| Crystal | Space group | Case | Method | Remark | Result |
|---|---|---|---|---|---|
| tetragonal ZrAl3 | I4/mmm, no. 139 | randomly placed interstitial C atoms, Al3Zr-type structure, defect concentration 5.8 per 100 sites of the host lattice | r²SCAN on PBEsol geometries | - | DOS at EF 0.34 states/(eV atom) |
| H2* → 2 H* on H-precovered Ru(10-15) (14.8 H/nm²) | - | A = 1.35 nm² | harmonic transition-state theory on RPBE//rev-vdW-DF2 | the layer has a lower arrangement that the search missed | log10 of the unblocked reaction probability per gas-surface encounter at 300 °C (no blocking by the layer) -1.8 |
| gaseous Cu(thd) | - | name: (2,2,6,6-tetramethyl-3,5-heptanedionato)copper | G0W0@ωB97X-D3(BJ)//ωB97X-D3(BJ) | not checked against measurements | ionisation energy of occupied level 7, counted from the highest, degenerate levels grouped 10.7 eV; ionisation energy of occupied level 8, counted from the highest, degenerate levels grouped 11.6 eV; ionisation energy of occupied level 9, counted from the highest, degenerate levels grouped 11.7 eV; ionisation energy of occupied level 10, counted from the highest, degenerate levels grouped 12.6 eV; ionisation energy of occupied level 11, counted from the highest, degenerate levels grouped 12.7 eV; ionisation energy of occupied level 12, counted from the highest, degenerate levels grouped 13.0 eV |
| W-doped α-Ga2O3 (R-3c) with 3.12% of the Ga sites substituted (1.3×10²¹ cm⁻³) | - | neutral-dopant supercell, cell held at the pristine r2SCAN lattice, point symmetry 3 at the site, spin-orbit coupling omitted | HSE06 on r²SCAN geometries | not checked against measurements | electron–dopant scattering potential (rms matrix element × cell volume) for states 0.70 Å⁻¹ apart and 1.31 eV from the band edge 41 eV Å³ |
| amorphous InGaZnO_x (In/Ga/Zn molar ratio 1/4/1) | - | Ga atom (bonded to 4 O; to 5 O without the defect; 2.19 Å from the defect) at an O vacancy (charge 0; the missing O was bonded to 2 Ga and 1 Zn; nearest metals Ga at 1.6 Å, Zn at 1.7 Å, Ga at 2.2 Å, Ga at 2.6 Å and In at 3.3 Å) | r2SCAN meta-GGA | such values missed their lab check; a learned potential made the glass | ⁷¹Ga quadrupolar coupling constant C_Q 21.3 MHz; asymmetry parameter η of the electric field gradient tensor 0.44 |
| amorphous indium zinc oxide with an atomic In:Zn ratio of 5:1 | - | O atom (bonded to 3 In and 1 Zn; to 2 In and 1 Zn without the defect; 2.69 Å from the defect) at an O vacancy (charge +2; the missing O was bonded to 2 In and 1 Zn; nearest metals Zn at 2.3 Å, In at 2.5 Å, In at 2.9 Å, Zn at 3.2 Å and In at 3.2 Å) | LAK on r²SCAN geometries | such values missed their lab check; a learned potential made the glass | ¹⁷O quadrupole coupling C_Q (eQV_zz/h) -3.55 MHz |
| cubic AlGa7As8 | F-43m, no. 216 | aluminum-site copper (CuAl), alloy with an ordered atomic arrangement | r2SCAN meta-GGA | the spin is unsure | number of unpaired electrons per defect of charge 0 2; number of unpaired electrons per defect of charge -1 1; number of unpaired electrons per defect of charge -2 0.0; Cu site-projected magnetic moment inside the PAW augmentation sphere, defect charge 0 0.28 μB; Cu site-projected magnetic moment inside the PAW augmentation sphere, defect charge -1 0.18 μB |
| [Rh(NH3)2(H2O)4]³⁺(aq) + NH3(aq) ⇌ [Rh(NH3)3(H2O)3]³⁺(aq) + H2O | - | - | r²SCAN-D4/SMD//B3LYP-D4 with no outer waters | the same calculation in ωB97M-V/SMD missed its lab check; the method's mean absolute error on like measurements is 10.1 log units | binding constant expressed as log10 K at 25 °C 12.6 |
| clean β-Ga2O3(010) | - | ligand transfer O* + Hacnac → O-H* + acnac* (acnac = 4-iminopent-2-en-2-olate), which hands acnac to a top Ga atom (originally bonded to 3 O), cell area 1.37 nm² | r²SCAN+rVV10 | the surface is metastable, as it has a lower form | ΔZPE_ads (before reaction) 0.05 eV; zero-point correction to ΔEr, infinitely separated reactants to product 0.02 eV |
| non-crystalline HfO2 layer over a non-crystalline InGaZn4O7 underlayer | - | Ga atom (bonded to 4 O at 1.83 to 1.88 Å; 3.4 Å from the defect's centre; 4.5 Å into the amorphous InGaZn4O7 from the interface) at N on O's site with added H (charge +6; 4.0 Å into the amorphous InGaZn4O7 from the interface) in a stack | PBEsol ΔSCF on HSE06 geometries | atoms' shifts narrowly missed their lab check; one small model of the interface; includes a wider rearrangement of the stack; an unsure alignment; atoms move off their sites | XPS binding-energy shift of Ga 2p from the same atom's defect-free value 0.54 eV; initial-state term of ΔEB(Ga 2p) relative to the same atom in the defect-free model 0.55 eV; final-state (screening) contribution to the Ga 2p binding energy shift relative to the same atom in the defect-free structure -0.01 eV |
| amorphous InGaZnO_x (In/Ga/Zn molar ratio 1/1/2) | - | In atom (neighbours O at 2.07, 2.17, 2.40, 2.42 and 2.55 Å; H at 1.73 Å; nearest metal Zn at 3.21 Å; 1.73 Å from the defect) at an O vacancy holding two H (charge 0; as two H on metals; the missing O was bonded to 2 In and 2 Zn; nearest metals Zn at 1.8 Å, In at 2.2 Å, In at 2.4 Å, Zn at 2.6 Å and Ga at 3.3 Å) | LAK on r²SCAN geometries | such values missed their lab check, which had only other elements; a learned potential made the glass | ¹¹⁵In C_Q -503 MHz; asymmetry parameter η of the electric field gradient tensor 0.46 |
| heterostructure of monolayer HfSe2 on polar monolayer CuBiP2Se6 | - | commensurate √3×√3/1×1 stack, 30° relative rotation, matching strain applied to the polar layer, its dipole moment directed towards HfSe2, which faces its copper side | rev-vdW-DF2 | not checked against measurements | CBO (HfSe2 CBM minus polar-layer CBM) -0.789 eV; conduction band minimum of HfSe2 relative to the vacuum level below the polar layer -5.386 eV |
| hydroxylated wurtzite ZnO(0001), with 5.6 bridging OH per nm² | - | O atom (in C3H9O3Sn; bonded to C and Sn, and to Zn of the surface) of the adsorbed product of the step O-H* + Sn(OMe)4 → O-Sn(OMe)3* + MeOH, coverage 0.92 per nm² | r²SCAN ΔSCF on r²SCAN+rVV10 geometries | its lab check passed, but had no case like this; the slab has an unscreened polarization field; the slab's own field lowers the top's lines by roughly 0.2 eV against the substrate's; the product may have lower forms | O 1s core-level binding energy (CLBE, from the surface's pre-adsorption vacuum level, aligned to one measured peak) 534.90 eV; O 1s chemical shift referenced to the substrate's own O 1s line 1.63 eV; initial-state O 1s chemical shift referenced to the substrate signal 0.71 eV |
| cubic Al2Pt | Fm-3m, no. 225 | dissolved Cd, rich limits from the elemental reference phases or the onset of spontaneous vacancy formation, neglecting secondary compound phases | PBEsol on r²SCAN geometries | the same calculation in r2SCAN missed its lab check | Q (V_Al mechanism, equilibrium, Pt-rich, from the most stable site) 2.00 eV; Q (V_Al mechanism, equilibrium, Al-rich, from the most stable site) 4.09 eV |
| hydroxylated α-cristobalite SiO2(101) (single silanols, 4.9 OH/nm²) | - | reaction O-H* + SiMe3(NHSiMe3) + MeNH2 → O-SiMe3* + SiMe3(NH2) + MeNH2 (first ligand exchange), simulation cell of area 1.63 nm² | rev-vdW-DF2//r²SCAN+rVV10 | not checked against measurements | pre-reaction co-adsorption energy of both molecules, negative if bound -1.71 eV; reaction energy from separated reactants to separated products -0.66 eV; final-state energy with the by-product desorbed, referenced to the isolated reactants (best site found) -0.78 eV |
| initial complex formed by MoBr4 and Si2Cl6 en route to Mo(SiCl3)Br3 and SiBrCl3 via gas-phase silylation | - | in the S = 1 spin state | ωB97X-D3(BJ) | - | interatomic distance R(Mo-Br) for the bond cleaved during the reaction 2.36 Å; Mayer bond order of the Mo–Br bond broken in the reaction 1.16; scissile Si–Si bond distance 2.31 Å; Mayer index for the Si–Si bond that undergoes scission 0.90; molybdenum–silicon distance for the bond that the reaction forms 4.99 Å; MBO(Mo–Si) for the bond formed during the reaction 0.00 |